| Compound | Symmetry | Method | Plasma frequency [eV] | Rms Fermi velocity [×10⁵ m/s] | Resistivity times mean free path [×10⁻¹⁶ Ω m²] | Lowest plasma frequency [eV] | Highest plasma frequency [eV] | Resistivity times mean free path along best axis [×10⁻¹⁶ Ω m²] |
|---|---|---|---|---|---|---|---|---|
| CrTaZr | Imma | r2SCAN | 3.30 | 2.69 | 13.2 | 3.14 | 3.52 | 12.3 |
| Au4Ag4Pd3 | Amm2 | r2SCAN | 5.13 | 7.74 | 15.4 | 4.44 | 5.44 | 14.1 |
| Zr6CN2 | P-31m | r2SCAN | 2.96 | 3.33 | 20.6 | 2.92 | 3.03 | 19.0 |
| Zn2Rh3Ti | Cmmm | r2SCAN | 3.59 | 5.04 | 20.4 | 3.21 | 4.01 | 17.3 |
| AlRuLa2 | P63cm | r2SCAN | 1.86 | 1.73 | 26.2 | 1.67 | 1.95 | 24.2 |
| InZnNb2 | I4/mmm | r2SCAN | 5.06 | 7.02 | 14.6 | 3.73 | 5.61 | 12.4 |
| Ba2Li7 | R-3m | r2SCAN | 2.33 | 3.25 | 32.2 | 2.20 | 2.57 | 26.3 |
| Ga4Sr3Ge4 | C2/m | r2SCAN | 3.13 | 6.04 | 33.4 | 2.18 | 3.93 | 25.8 |
| Ca2Cu7Ga3 | P2/m | r2SCAN | 6.07 | 7.30 | 10.6 | 5.01 | 6.93 | 8.32 |
| Ba3AsI2 | C2/m | r2SCAN+rVV10 | 2.83 | 5.63 | 35.5 | 2.61 | 2.98 | 32.1 |
| OsMgPbO6 | P312 | r2SCAN | 1.01 | 2.76 | 142 | 0.99 | 1.06 | 126 |
| In2IrRh | P4/mmm | r2SCAN | 4.98 | 6.07 | 14.7 | 4.67 | 5.13 | 13.2 |
| Pt5Co5Fe2 | C2/m | r2SCAN | 5.25 | 4.63 | 11.3 | 4.63 | 6.11 | 6.97 |
| Sn2Pd9Sb | P4/mmm | r2SCAN | 2.98 | 4.26 | 25.1 | 2.58 | 3.16 | 22.5 |
| Co3Hf2Si4 | Pbcn | r2SCAN | 2.05 | 1.99 | 26.3 | 1.98 | 2.12 | 23.3 |
| Zn3Sr4Sb8 | I-42m | r2SCAN+rVV10 | 4.21 | 6.21 | 22.3 | 0.90 | 5.12 | 15.5 |